Formula  Space group  System  Method  Result
GaAl2BN4  I-4  -  DFT-HSE06  theoretical lowest direct band-gap energy E_dir 4.333 eV; hole effective mass (harmonic mean over directions) 0.619 mₑ
BaSrCdAs₂ (100) surface  Cmc2₁, #36  6.7-Å-thick slab  HSEsol  theoretical lowest direct band-gap energy E_dir 0.957 eV